First-principles data

With DFT-HSE06, we obtain for In4N2AsSb [#115] (+1.5% uniaxial strain along [100]) a theoretical band gap of 0.0 eV.
With HSE03, we obtain for MnRh5Ga6 [#71] (on the lattice of MnCo5Ga6) a theoretical band gap of 0.0 eV.